Computed values

[r2SCAN+rVV10] antipolar o-Hf0.5Zr0.5O2 (Pbca) with 12.5% La cation substitution compensated by 3.12% vacancies on the O sublattice, coherent with the (001) plane of the polar phase at +2% biaxial strain, in its own most stable orientation, one SQS supercell (Hf14Zr14La4O62): average effective coordination number of La = 7.0, mean bond length around La = 2.439 Å, average effective coordination number of Hf = 6.5, mean bond length around Hf = 2.139 Å, average effective coordination number of Zr = 6.4, mean bond length around Zr = 2.150 Å
[r2SCAN+rVV10] Pca2₁ HfO2 with La on 6.25% and Ta on 6.25% of the cation sites, coherent with the (001) plane of the polar phase at +2% biaxial strain, in its own most stable orientation, one SQS supercell (Hf28La2Ta2O64): average effective coordination number of La = 6.8, mean bond length around La = 2.384 Å, average effective coordination number of Hf = 6.5, mean bond length around Hf = 2.139 Å, average effective coordination number of Ta = 6.1, mean bond length around Ta = 2.039 Å